## beta-cobalt(II) sulfate(011) surface, terminated by O over a half-occupied layer of Co and O
r2SCAN+U results
surface energy: 0.56 J/m²

## monoclinic Ba₂Ga₂SiO₇(100) surface [No. 4], terminated by a half-occupied layer of Ba over O
r²SCAN results
surface energy: 1.09 J/m²

## tetragonal SrPd₂P₂(112) surface [No. 139], terminated by P over SrPd₂
r²SCAN results
surface energy: 0.74 J/m²

## rhombohedral cesium nickel trifluoride(101̄1) surface [No. 166], terminated by a half-occupied layer of CsF over Cs
r2SCAN+U results
surface energy: 0.33 J/m²

## orthorhombic Sr₃As₄(100) surface [No. 43], terminated by 2 As over 3 Sr
r2SCAN+rVV10 results
surface energy: 0.70 J/m²

## monoclinic CuAl(001) surface [No. 12], terminated by Al over Cu
r²SCAN results
surface energy: 1.17 J/m²

## Mg3ReH7 [P63/mmc], (10-10) surface, ending in Mg2H3 over 4 H
r²SCAN results
surface energy: 0.50 J/m²

## orthorhombic Cs₂LiVO₄(110) surface [No. 36], terminated by Cs over O and O
r²SCAN results
surface energy: 0.40 J/m²

## α-strontium diphosphate(001) surface, terminated by O (out of 3 O) over P, O, 2 O (out of 3 O) and Sr
r²SCAN results
surface energy: 1.09 J/m²

## hexagonal La₃MnGaS₇(101̄0) surface [No. 173], terminated by S over S and La
r²SCAN results
surface energy: 0.81 J/m²

## LaMgNi4 [F-43m], (100) surface, ending in half a plane of Mg over 2 Ni
r²SCAN results
surface energy: 1.41 J/m²

## Ag3SbS4 [Pmn21], (100) surface, ending in AgS over AgSbS2
r²SCAN results
surface energy: 0.31 J/m²